Simulation summary

- 2H-MoSe$_2$, Zr$_\text{Mo}$, in the growth that favours it most, with chemical potentials relative to the elements of -2.45 eV for Zr and 0 eV for Mo: r2SCAN+rVV10 with HSE06 band edges (remark: a lower state may be missing; the defect may not keep this charge in a larger cell; not checked against measurements) formation energy with Fermi level at valence band top (charge +1) 1.84 eV
- conversion of adsorbed Mo(NH$_3$)F$_4$ to adsorbed Mo(NH$_2$)(HF)F$_3$ on Mo/N-terminated β-Mo$_2$N(001): rev-vdW-DF2 (remark: this method puts whole depositions too far uphill) reaction energy (each species adsorbed separately) 0.78 eV
- amorphous In-Zn oxide (In:Zn = 1:3), H atom (of a hydroxyl; nearest O at 0.969 and 2.31 Å; its O has Zn at 1.98 Å (which has 4 O), Zn at 2.05 Å (4 O), Zn at 2.21 Å (4 O)) at interstitial H (charge +1; as a hydroxyl; nearest metals Zn at 2.4 Å, Zn at 2.4 Å, Zn at 2.5 Å, Zn at 2.9 Å and Zn at 2.9 Å): LAK on r2SCAN geometries (remark: such values missed their lab check, which had only other elements; a learned potential made the glass) quadrupole coupling C_Q of ²H 0.293 MHz, field-gradient asymmetry η 0.06
- beta-Si$_3$N$_4$ in P6$_3$/m, H$_\text{i}$–C$_\text{Si}$, net spin 1 μB at charge 0 and 0 μB at charge -1, in a metastable form at charge -1: DFT-HSE06 (remark: one charge is never the lowest (negative U); it has rearranged away from the named sites; such values missed their lab check) relaxation energy (charge 0, from the geometry of charge -1) 1.57 eV, Huang Rhys factor (charge 0, from the geometry of charge -1) 25, effective phonon energy (charge 0, along the 0/-1 configuration coordinate) 59 meV, relaxation energy (charge -1, from the geometry of charge 0) 1.08 eV, Huang Rhys factor (charge -1, from the geometry of charge 0) 14, effective phonon energy (charge -1, along the 0/-1 configuration coordinate) 71 meV
- clean α-Al$_2$O$_3$(0001) slab, Cl atom (in Cl2HSi; bonded to Si, and to Al of the surface; one of 2 alike) of reacted SiHCl3 (split into Cl2HSi (on Al and O) and Cl (on Al)), coverage 0.73 per nm²: r2SCAN on r2SCAN+rVV10 geometries (remark: other products may be lower) Bader charge of Cl (ground state) -0.77 e, Bader charge of Cl (with the core hole, counting its charge) -0.02 e, adsorbate's gain of Bader electrons with the core hole (which overstates the charge transfer) 0.17, range of the initial-state Cl 2p3/2 shifts over the like atoms (highest less lowest) 0.21 eV
- monoclinic HfO$_2$ in P2$_1$/c, V$_\text{O}$–La$_\text{Hf}$, charge 0, spin 1/2, on the O site with 3 Hf at a mean 2.08 Å, about C1 symmetry, nucleus: O with 3 Hf at 2.08 to 2.13 Å and 1 La at 3.13 Å, 2.13 Å from the atom with the most spin: PBEsol on HSE06 geometries isotropic ¹⁷O hyperfine coupling a -6.94 MHz, axial ¹⁷O hyperfine coupling b (A∥ = a + 2b) -1.78 MHz, quadrupole coupling eQVzz/h of ¹⁷O -1.21 MHz, net spin on the atom (in its Voronoi cell) 0.035 electrons
- amorphous Al$_2$O$_3$ film with TiN(001) top and bottom electrodes and 5.2 × 10¹⁴ cm⁻² of extra oxygen, Ti atom (bonded to 2 O at 1.87 to 2.19 Å and 4 N at 2.05 to 2.21 Å; bonded to the added O; in the electrode's outer plane) at O on N's site (in the electrode's outer plane) in a stack: r2SCAN ΔSCF (remark: atoms' shifts narrowly missed their lab check; one small model of the interface; the stack has a lower, rebuilt form) core-level Ti 2p3/2 binding energy (from the Fermi level, calibrated to one measured line) 455.98 eV, core-level Ti 2p binding-energy shift (relative to the mean line inside the electrode without the defect) 0.95 eV
- Si(100)-(2×1):H with one H bonded to each Si of every dimer, band of the Si-H stretch of SiH bonded to three Si (one mode per cell) at the reacting site before the step Si-H* + Hf(NEtMe)4 → Si-NEtMe* + HfH(NEtMe)3, 1.2 nm² cell: DFT-PBEsol mean length of the stretching bonds 1.506 Å
- CaPtIn2 in Cmcm, r2SCAN structure, axes a < c < b: DFT-r2SCAN ballistic conductance per area (across the (111) plane) 0.490 ×10¹⁵ S/m²
- gaseous InH2(OH)⁻, doublet, anion of: dihydrido(hydroxo)indium: ωB97X-D3(BJ) highest Hirshfeld spin population on one lone H on the central In 0.08, Hirshfeld spin population on the hydroxo ligand 0.07
- otherwise unpassivated Si(001)-(2×1) with Ge in the topmost layer, reaction SiH3* → SiH2* + H* (decomposition of an adsorbed fragment; the group's H moves to a surface Ge atom that is three or more bonds from its site, and its Si atom bonds to a surface Ge atom that is two bonds from its site) at the two atoms of one dimer (Ge-SiH3 and Ge-H), 2.36 nm² cell: r2SCAN+rVV10 zero-point correction to the activation barrier -0.08 eV
- layer of adsorbed C5H5 on a Ru(10$\bar{1}$1) slab, 1.59 nm² cell: r2SCAN+rVV10//rev-vdW-DF2 (remark: not checked against measurements; a forced packing, past saturation) mean formation energy per adsorbate (4.4 per nm², against CH4(g) and H2(g)) 5.07 eV
- an isolated pair of neutral H and Br atoms, lowest electronic state found, relative to the separate atoms: scalar-relativistic PBE0 (remark: not checked against measurements) interaction energy (0.6 Å apart) 47.82 eV, interaction energy (0.7 Å apart) 26.38 eV, interaction energy (0.8 Å apart) 13.44 eV, interaction energy (0.9 Å apart) 5.665 eV, interaction energy (1 Å apart) 1.056 eV, interaction energy (1.1 Å apart) -1.598 eV
- dehydrated amorphous SiO$_2$ with strained, exposed Si sites and 1.4 free OH/nm², C atom (in C5H5; bonded to H and 2 C; one of 4 alike) of reacted MgCp2 (split into C5H5Mg (on O) and C5H5 (on Si)), coverage 0.69 per nm²: r2SCAN ΔSCF on r2SCAN+rVV10 geometries (remark: not checked against measurements; one small patch, and a learned potential made the glass; the surface is metastable, as it has a lower form; other products may be lower) core-level C 1s binding-energy shift (relative to C bonded to H, 2 C and Mg in gaseous MgCp2) 0.11 eV, initial-state part of the C 1s shift (relative to C bonded to H, 2 C and Mg in gaseous MgCp2) 0.74 eV, final-state (screening) part of the C 1s shift (relative to C bonded to H, 2 C and Mg in gaseous MgCp2) -0.63 eV
- ThCr2Si2-type ScCo$_2$Si$_2$: DFT-HSE06 (remark: not checked against measurements; this method has a lower state, which isn't used) Fermi surface area summed over both spins 20.5 Å⁻², mean Fermi velocity 7.44 ×10⁵ m/s, density of states at the Fermi level 0.238 states/(eV atom)
- surface reaction CCHCHCCHO_ads → CCHCHCCO_ads + H_ads on single-crystal Rh(211): rev-vdW-DF2 (remark: this method missed its lab check) activation barrier from the adsorbed reactant 0.83 eV